Calculated properties

At the r²SCAN level, vacancy-mediated migration of Ga in RuAl in #221 (on Al's site, paired with a vacancy of Al) (remark: a structure wasn't relaxed in its final electronic state; in the lowest pair an atom of Ru has filled the Al vacancy and left its own site empty) shows a QTAIM charge of Ga in the ground-state configuration of 0.37 e, a magnetic moment of the gallium atom in the minimum-energy configuration of 0 μ_B, a ground-state relaxation volume of -0.6 Å³, a shortest Ga-Ru distance in the lowest-energy state of 2.57 Å and a shortest Ga-Al distance in the lowest-energy state of 2.98 Å.
At the ωB97M-V/C-PCM//B3LYP-D4 level, the Si–O cleavage reaction Si(OSiH3)(CH3)2–OSiH3 + F⁻ + NH4⁺ in water (cluster model of low-k OSG) (3 further explicit waters, etchant at 1 mol/L, its parts already together, associative path) (remark: this method missed its lab check) shows an effective activation Gibbs energy at 25 °C (maximum rise above the lowest preceding minimum, reactants included) of 79.3 kJ/mol and a base-10 logarithm of the per-bond Eyring rate in s⁻¹ at 25 °C and a pre-associated etchant concentration of 1 mol L⁻¹ of -1.1.
According to optB88-vdW//rev-vdW-DF2, the reaction CuI* + Al* → AlI* + Cu* on Al/Cu-terminated θ-CuAl2(101) (remark: the same calculation in rev-vdW-DF2 missed its lab check) has an activation energy relative to the separately adsorbed reactants of 0.29 eV.
At the transition-state theory with Eckart tunneling on PW6B95-D3(BJ)//ωB97X-D3(BJ) level, the gas-phase addition of Si2H6 to VOCl3 to form V(SiH3O)(SiH3)Cl3 (remark: not checked against measurements; may be far slower at low pressure) shows a log₁₀ of the second-order rate constant (cm³ molecule⁻¹ s⁻¹) in the infinite-pressure limit at 100 °C of -29.4, a log₁₀ of the second-order rate constant (cm³ molecule⁻¹ s⁻¹) in the infinite-pressure limit at 200 °C of -26.4, a log₁₀ of the second-order rate constant (cm³ molecule⁻¹ s⁻¹) in the infinite-pressure limit at 300 °C of -24.4 and a log₁₀ of the second-order rate constant (cm³ molecule⁻¹ s⁻¹) in the infinite-pressure limit at 400 °C of -22.9.
According to r2SCAN ΔSCF on r2SCAN+rVV10 geometries, a surface O atom (bonded to H and Hf, and to Mo of the adsorbate; accepting an H bond from O; level with the adsorbate-free surface's top heavy atom) beside intact adsorbed MoO2Cl2 on hydroxyl-terminated monoclinic HfO2 (-111) (terminal OH: 2.3 nm⁻², bridging OH: 2.3 nm⁻², H2O: 2.3 nm⁻²) (coverage 0.76 per nm²) (remark: its lab check passed, but had no case like this; a bond of the surface opens) has an O 1s core-level binding energy (CLBE, from the surface's pre-adsorption vacuum level, aligned to one measured peak) of 536.48 eV, an O 1s core-level shift with respect to the substrate line of 1.75 eV, an O 1s XPS shift due to initial-state effects, measured from the substrate's own peak of 0.84 eV and a final-state term of ΔEB(O 1s) relative to the substrate peak of 0.91 eV.
According to r2SCAN ΔSCF on r2SCAN+rVV10 geometries, an O atom (in O2; bonded to O, and to Si of the surface) of reacted O3 (split into H2NO (with NH2 from the slab, with no bond to the surface) and O2 (on Si)) on (101) facet of SiO2 in the α-cristobalite phase capped with 4.9 NH2 per nm² (coverage 0.61 per nm²) (remark: not checked against measurements; one of several forms of this termination; the surface is metastable, as it has a lower form; other products may be lower) has an O 1s binding energy shift relative to O bonded to O in gas-phase O3 of -4.60 eV, an initial-state (IS) contribution to the O 1s core-electron binding energy (CEBE) shift from O bound to another O atom in gaseous O3 of -2.75 eV and a final-state contribution to the O 1s core-level shift relative to O bonded to O in gas-phase O3 of -1.85 eV.
According to HSE06 ΔSCF on r2SCAN+rVV10 geometries, a surface N atom (bonded to H and 3 Ga; level with the adsorbate-free surface's top heavy atom) beside reacted HCl (split into Cl (on Ga) and H (on N)) on GaN(10-10) (clean surface) (coverage 1.01 per nm²) (remark: its lab check passed, but had no case like this; other products may be lower) has a N 1s core-level binding energy (CLBE, from the surface's pre-adsorption vacuum level, aligned to one measured peak) of 402.68 eV and a N 1s core-level shift with respect to the substrate line of 0.90 eV.
At the r²SCAN level, a Ga atom (bonded to 4 O; 3.38 Å from the defect) at an O vacancy holding two H (charge +2; as one H on metal and a hydroxyl; the missing O was bonded to 2 Ga and 1 Zn; nearest metals Ga at 1.8 Å, Ga at 2.1 Å, Zn at 2.5 Å, Ga at 2.9 Å and Ga at 3.1 Å) in amorphous gallium-zinc oxide (5:1 Ga:Zn) (remark: not checked against measurements; a learned potential made the glass; without the cell's charged background, about 0.2 eV higher per unit of positive charge; with the core hole its sign may differ) shows an initial-state contribution to the Ga 1s binding energy shift from the average over Ga atoms in the defect-free film of 0.80 eV and an initial-state Ga 1s core-level binding energy shift relative to the same atom in the defect-free structure of 0.45 eV.
At the rev-vdW-DF2 level, an ordered monolayer of the phosphonic acid C11H26NO3P (R-PO(OH)2 → RPO3H* + ½ H2, R = 11-aminoundecyl) on bare Au(111) (4.58 molecules per nm², 1 per cell) (remark: not checked against measurements; without the herringbone reconstruction) shows a SAM formation energy per molecule vs the unfunctionalized surface and gas-phase precursor (negative if exothermic) of -1.40 eV, a monolayer formation energy per unit area from the uncoated surface and the gas (negative if favourable) of -6.4 eV/nm² and a WF of the uncoated surface of 5.44 eV.
At the RPBE//rev-vdW-DF2 level, the reaction N2O* → NO* + N* on Mo(110) precovered with 10.7 O per nm² (1.12 nm² cell) (remark: the layer rearranges into a higher form than its reference, and a lower one may exist; the layer has a lower arrangement that the search missed; the barrier may be far too high, as the path may not begin at the reactant's lowest pose; the barrier may be far too high, as the top wasn't joined to the reactant; no saddle, as the path falls straight to the products) shows a proposed-path peak energy vs. separately adsorbed products of 2.61 eV.
According to r²SCAN, an O atom (bonded to 1 In and 3 Zn; 3.30 Å from the defect) at an O vacancy holding one H (charge -1; as H on metal; the missing O was bonded to 1 In, 1 Ga and 2 Zn; nearest metals In at 1.7 Å, Zn at 2.1 Å, Zn at 2.2 Å, Ga at 2.6 Å and Ga at 3.5 Å) in a-In–Ga–Zn–O with cation ratio In:Ga:Zn = 1:1:2 (remark: such values missed their lab check; a learned potential made the glass; metals trap two of the electrons, and in HSE06 such forms are almost never as stable as charge +1) has a ¹⁷O QCC (C_Q) of -3.48 MHz and an electric-field-gradient (EFG) asymmetry η of 0.85.
According to r²SCAN, an Ni atom inserted into amorphous Y2Si2O7 (charge +3, mean over cells' lowest sites) (remark: a learned potential made the glass) has a Bader charge on the Ni atom of 1.41 e and a net magnetic moment (spin) of 1 μ_B.
According to harmonic transition-state theory on optB88-vdW//rev-vdW-DF2, the reaction PtI2* → PtI* + I* on Pt(111) (remark: the same calculation in rev-vdW-DF2 missed its lab check on barriers) has a log10(kf/s⁻¹) at 200 °C of 9.2, a log10(kf/s⁻¹) at 300 °C of 9.7, a log10(kf/s⁻¹) at 400 °C of 10.1 and a log10 of the backward rate constant in site⁻¹ s⁻¹ at 300 °C and unit coverages of 10.4.
According to PBE0-D3(BJ)/SMD//B3LYP-D4 with no outer waters and a literature proton hydration energy, the one-electron reductive loss of 2 H2O from aqueous [Cu(C3H4N2)3(H2O)2]²⁺ giving [Cu(C3H4N2)3]⁺ (ligand, in any protonation state: imidazole) (remark: the same calculation in ωB97M-V/SMD missed its lab check; the method's mean absolute error on like measurements is 0.38 V) has a standard redox potential (vs. SHE) of 0.33 V.
At the r²SCAN level, Bi_{Mg} in ordered Mg0.125Zn0.875Se in #216 (an ordered alloy) shows a shortest Bi–Se separation, defect charge +1 of 2.78 Å, a magnitude of the Bi displacement from its lattice site for defect charge +1 of 0.05 Å, a shortest Bi–Se separation, defect charge 0 of 2.77 Å and a magnitude of the Bi displacement from its lattice site for defect charge 0 of 0.75 Å.
At the HSE06 on r2SCAN geometries level, an O atom (bonded to 3 In and 1 Ga; 2.83 Å from the defect) at an O vacancy (charge 0; the missing O was bonded to 2 In and 1 Ga; nearest metals Ga at 1.7 Å, In at 1.9 Å, In at 2.4 Å, In at 3.0 Å and Ga at 3.1 Å) in amorphous indium-gallium oxide (2:1 In:Ga) (remark: such values missed their lab check; a learned potential made the glass) shows a ¹⁷O QCC (C_Q) of 3.55 MHz.